{"formula": "Si dangling bond (backed by one Ge, one O and one Si) with P in place of the Si near the interface of HfO2/SiO2 on Si0.5Ge0.5(001) strained to Si", "case": "0.4 Å inside Si0.5Ge0.5 from its lower (001) interface with SiO2 (interface 4)", "xc": "HISS", "remark": "one site in one model; not checked against measurements", "passivation reaction energy (negative if exothermic) exchanging atoms with black P and Si (Fermi level at mid-gap of Si0.5Ge0.5) [eV]": -0.37}